Computed values

r²SCAN+rVV10 predicts that the etch step *IrF4 + *F → IrF5(g) (the Ir is an adatom, and takes F from the terrace) on Ir(111) with 3.9×10¹⁴ F/cm² on its terrace (1.02 nm² cell) has an Ir-F separation at the saddle point (bond formed in the reaction) of 2.53 Å, a r(Ir-F) at the TS, bond broken of 2.02 Å and a lower-bound estimate of the imaginary harmonic frequency at the transition state of 148 cm^-1.